Simulation summary

At the DFT-PBEsol level, ZrTiNSe [P-6m2] shows a volume of 14.1 Å³ per atom.